When trigonal BaLaCu2Ge2 [P-3m1, No. 164] is calculated with r2SCAN, the states at the Fermi level per eV per atom of its element (Ba 5d) is 0.20, the states at the Fermi level per eV per atom of its element (La 5d) is 0.35, the states at the Fermi level per eV per atom of its element (La 4f) is 0.072, the states at the Fermi level per eV per atom of its element (Cu 3d) is 0.14, the states at the Fermi level per eV per atom of its element (Ge 4s) is 0.010 and the states at the Fermi level per eV per atom of its element (Ge 4p) is 0.67.
We ran r2SCAN on tetragonal MgPd2Sb [P4/mmm, No. 123] and found that its states at the Fermi level per eV per atom of its element (Pd 4d) is 0.22, its states at the Fermi level per eV per atom of its element (Sb 5s) is 0.097 and its states at the Fermi level per eV per atom of its element (Sb 5p) is 0.47.
We ran r2SCAN on La2Ir4CuP3 [P-4m2] and found that its states at the Fermi level per eV per atom of its element (La 5d) is 0.34, its states at the Fermi level per eV per atom of its element (La 4f) is 0.067, its states at the Fermi level per eV per atom of its element (Ir 5d) is 0.31, its states at the Fermi level per eV per atom of its element (Cu 3d) is 0.14 and its states at the Fermi level per eV per atom of its element (P 3p) is 0.17.
When monoclinic BaNi2Sb2 [C2/m, No. 12] is calculated with r2SCAN, the states at the Fermi level per eV per atom of its element (Ba 5d) is 0.52, the states at the Fermi level per eV per atom of its element (Ni 3d) is 0.72, the states at the Fermi level per eV per atom of its element (Sb 5s) is 0.033 and the states at the Fermi level per eV per atom of its element (Sb 5p) is 0.49.